Simulation summary

Calculations on an adatom of Au on free-standing monolayer WS2 (2H) under 2% biaxial compression with HSE06 hybrid DFT (remark: not checked against measurements) yield a zero-charge defect formation energy, bulk fcc gold reservoir of 2.54 eV. With HSE06 hybrid DFT, we obtain for a vacancy of Mo beside O on S's site in free-standing monolayer 2H-MoS2 (remark: not checked against measurements) a formation energy when neutral (from O2 gas, bcc Mo and α-S) of 6.57 eV. With HSE06 hybrid DFT, we obtain for Hf on W's site beside an adatom of H in free-standing monolayer 2H-WSe2 (remark: the same atoms are lower as another defect; not checked against measurements) a formation energy when neutral (from hcp Hf, H2 gas and bcc W) of -0.31 eV.